Simulation summary

At the r²SCAN + one-dimensional multiphonon theory with HSE06 coupling level, Co on Si's site in 4H-SiC (P63mc) (on the hexagonal site of Si, net spin 1 μB at charge 0 and 2 μB at charge -1, in a metastable form at charge -1) (remark: from an extrapolated curve; other routes probably dominate; such values missed their lab check badly, and real capture can be far faster) shows a direct multiphonon capture cross-section at 300 K (electron capture at charge 0) of 1.8e-20 cm² and a direct multiphonon capture cross-section at 300 K (hole capture at charge -1) of 7e-18 cm². According to HSE06 + one-dimensional multiphonon theory, the vacancy-H pair (V_Ga–H_i) in GaInO4Zn (P2/m) (no cation disorder, net spin moment per supercell 1 μB in charge state +1 and 0 μB in charge state 0) (remark: one charge is never the lowest (negative U); the carrier changes its orbital on the way; from an extrapolated curve; such values missed their lab check badly, and real capture can be far faster) has a direct multiphonon capture cross-section at 300 K (hole capture at charge 0) of 3.6e-15 cm², a direct multiphonon capture cross-section at 150 K (hole capture at charge 0) of 5.4e-15 cm², a direct multiphonon capture cross-section at 450 K (hole capture at charge 0) of 2.6e-15 cm², a direct multiphonon capture coefficient at 300 K (hole capture at charge 0) of 2.9e-08 cm³/s and an activation energy of the capture cross-section near 300 K (hole capture at charge 0) of -0.02 eV.